Calculated properties

[DD-RSH-CAM] α-Al2O3, S(O) center (remark: an unsure finite-size correction; the carriers may be the host's own; a charge may not be stable; the host's gap may be too wide): (6+/5+) transition level above the valence band = 0.79 eV, (6+/5+) transition level below the conduction band = 9.20 eV
[r2SCAN meta-GGA] diamond cubic Si (Fd-3m), Pt on Si's site next to interstitial C, net spin 0 μB at charge 0 and 1 μB at charge -1, in a metastable form at charge 0 (remark: the same atoms are lower as another defect; this method missed its lab check): (0/1-) acceptor level above the valence band = 0.34 eV, (0/1-) acceptor level below the conduction band = 0.43 eV
[HSE06 hybrid DFT] m-HfO2, F(O)–Zr(Hf) complex, global-minimum configuration found for each charge state (remark: its two charges lie on unlike sites or axes; not checked against measurements): (1+/0) donor level above the valence band = 5.19 eV, pressure coefficient of ε(+1/0) − E_V = 14 meV/GPa, pressure coefficient of E_C − ε(+1/0) = -13 meV/GPa
[HISS] anatase TiO2 (I41/amd), Co(Ti) center, total magnetic moment 3 μB for q = +2 and 2 μB for q = +1, metastable configuration at q = +2 (remark: the same atoms are lower as another defect; the host itself traps this carrier about as well; this method missed its lab check): (2+/1+) double donor level above the valence band = 1.09 eV, (2+/1+) double donor level below the conduction band = 3.38 eV
[G0W0 from r²SCAN + r²SCAN relaxation energies] HfZrO4 (P-1), Br on O's site, an ordered alloy, on the 2i site with 1 Hf + 2 Zr + 1 O neighbours at a mean 2.20 Å (remark: the host's gap may be too narrow; not converged with the cell's size; not checked against measurements): (3+/1+) transition level above the valence band = 0.83 eV
[DD-r²SCAN] rutile SnO2 (P42/mnm), Nb(Sn)–V(Sn) complex, global-minimum configuration found for each charge state (remark: not checked against measurements): (2-/3-) triple acceptor level above the valence band = 2.82 eV, pressure coefficient of ε(-2/-3) − E_V = 7 meV/GPa, pressure coefficient of E_C − ε(-2/-3) = 47 meV/GPa
[DD-r²SCAN] 4H-SiC, F(C)–F(i) complex, C_k site, net magnetic moment 1 μB when the charge is +1 and 0 μB when it is 0: (1+/0) donor level above the valence band = 2.95 eV, (1+/0) donor level below the conduction band = 0.56 eV
[DD-r²SCAN] C (Fd-3m), S(C) center, total spin moment of 0 μB in the 0 charge state and 1 μB in the -1 charge state: (0/1-) acceptor level above the valence band = 5.30 eV, (0/1-) acceptor level below the conduction band = 0.29 eV
[r2SCAN meta-GGA] α-quartz SiO2 (P3221), Ga(Si)–N(O) complex, global-minimum configuration found for each charge state (remark: its two charges lie on unlike sites or axes; not checked against measurements): (1+/0) donor level above the valence band = 0.84 eV
[r2SCAN meta-GGA] Si2N2O (Cmc21), Cr on Si's site, net spin 3 μB at charge -1 and 4 μB at charge -2 (remark: this method missed its lab check): (1-/2-) double acceptor level above the valence band = 4.64 eV, (1-/2-) double acceptor level below the conduction band = 0.99 eV
[r²SCAN with HSE06 band edges] rhombohedral LaAlO3 (R-3c), W on La's site (remark: spin-orbit coupling matters here, and is left out; less sure for a partly filled d or f shell; r2SCAN misplaces the host's 4f levels; a charge may not be stable; the host's gap may be too narrow): (1-/2-) double acceptor level above the valence band = 5.25 eV, (1-/2-) double acceptor level below the conduction band = 0.07 eV
[HSE06 hybrid DFT] hafnon (HfSiO4), Au(Hf) center (remark: spin-orbit coupling matters here, and is left out; less sure for a partly filled d or f shell; a charge may not be stable; the host's gap may be too narrow): (1+/0) donor level above the valence band = 0.70 eV, (1+/0) donor level below the conduction band = 6.55 eV